Computed values

Formula	Space group	Theory	Remark	Result
orthorhombic MnPtCo2	Pmmm	r²SCAN	not the ground state; doubtful: it relaxed to a cell whose proportions differ from the given one's by over 8%	calculated band gap 0.00 eV
tetragonal NiCuLuGe2	I-4m2	PBEsol+SOC	-	near-Fermi-level density of states (DOS, window half-width ≈ 0.2 eV) 0.374 states/eV per atom